* amorphous SiO2 film surface with an areal OH density of 4.1/nm², MoO2Br2 adsorbed on a full inhibitor layer of acetic acid (bound by AcOH + OH* → C2H3O2* + H2O; 3.4 per nm²), less one molecule per cell,, A = 1.45 nm² per cell: transition-state theory on ωB97M-V//r²SCAN+rVV10 (remark: not checked against measurements; one patch of a glass that a learned potential made; the slab has a lower form; with estimated vibrations) Arrhenius E_des for intact molecular desorption at 400 °C 0.89 eV, log10(k_des/s⁻¹) for molecular desorption at 250 °C 9.2, log10(k_des/s⁻¹) for molecular desorption at 400 °C 11.1, log10(k_des/s⁻¹) for molecular desorption at 550 °C 12.3
* amorphous phase of InGaZnO4, reaction Ga-O + H2 → Ga-H + H-O of one molecule with one Ga-O bond, at one 1.89 Å bond picked for a low transition state, with the attacked Ga bonded to 5 O, and the leaving O to 2 Ga and 1 Zn at angles of 96° and 149° to the bond, with the molecule beside it, before it reacts: r²SCAN+rVV10 (remark: a learned potential made the glass; other bonds change too) distance between the attacked Ga and the leaving O 1.92 angstrom, Ga–H attack distance (target atom to the attacking atom of the molecule) 2.79 angstrom, H(attacking)–H(transferred) distance 0.77 angstrom, separation between the departing oxygen and the hydrogen being transferred 1.87 angstrom